Calculated properties

| formula | space group | system | theory | lowest zone-centre optic mode frequency (negative when imaginary) [cm^-1] |
|---|---|---|---|---|
| rock-salt NaBr | Fm-3m | +2.25% shear strain between [110] and [001] | DFT (r2SCAN) | 138.2 |
| ordered Cs0.5K0.5S | No. 44 | - | DFT-LDA | 72.10 |
| Nb2Pd | No. 69 | - | DFT (PBEsol) | 87.00 |
| AuBrCO | No. 59 | - | rVV10 | 22.12 |
| Cu2GeO2 | No. 15 | - | PET-MAD-S 1.6 (machine-learned potential) | 25.28 |
| PtSSe3Zr | No. 156 | - | rVV10 | 27.57 |
| CdI6Pb2 | No. 162 | - | r2SCAN+D3(BJ) | 17.41 |
| ordered BeS0.2Te0.8 | No. 160 | (10-10) in-plane biaxial strain of +2% | DFT (r2SCAN) | 48.85 |
| orthorhombic barium disilicide | - | - | DFT (r2SCAN) | 54.33 |
| AlCaPt | No. 129 | - | hybrid DFT (HSE06) | 82.25 |
| AgGa2Zn5 | No. 139 | - | PET-MAD-S 1.6 (machine-learned potential) | 73.12 |
| YLu2F3Br6 | C2/m | +1% uniaxial strain along [001], other dimensions held | rVV10 | 39.81 |